Computed values

a learned potential, on a structure that the potential relaxed and DFT didn't predicts that HfZrCu in Fmmm has a volume by a learned potential, on a structure that it relaxed and DFT didn't of 18.66 Å³ per atom, a formation energy by a learned potential, on a structure that it relaxed and DFT didn't of -0.083 eV per atom and an energy above rivals by a learned potential, on a structure that it relaxed and DFT didn't of 51 meV per atom. r2SCAN meta-GGA gives InCuPd4Ge in P4/mmm, No. 123 a formation energy of -0.45 eV per atom. r2SCAN+rVV10 gives AgLiSO4 in I-4, No. 82 a calculated Kane energy of the transition across the least direct gap of 0.03 eV. r2SCAN meta-GGA gives LiAgF4 in C2/m a formation energy of -1.88 eV per atom.